[PBEsol] monoclinic ordered Bi₂Si₀.₅Ge₀.₅O₅ in No. 8: CBM effective mass = 0.50 m₀
[r2SCAN] Fr5HF4 in I4/m, (001) surface, 12.3 Å film: surface energy γ = 0.13 J m⁻²
[rVV10] hexagonal ZnKP(112̄0) slab in No. 194, 8.1 Å film: E_vac − E_VBM = 3.92 eV
[r2SCAN+SOC] tetragonal Rh₂SrAs₂(101) slab in No. 139, 15.2 Å film: density of states within about 0.2 eV of the Fermi energy = 0.406 states/eV per atom